Simulation summary

formula & system & method & density of states within about 0.4 eV of the Fermi level [states/eV per atom] & spin polarisation near the Fermi level [%] & net spin moment of the cell [μB] & largest spin moment on one atom [μB] \\
\hline
A15 trichromium silicide & point defect Mn_Si, 1 in every 8 substituted & r2SCAN & 0.674 & 1.70 & 2.74 & 2.736 \\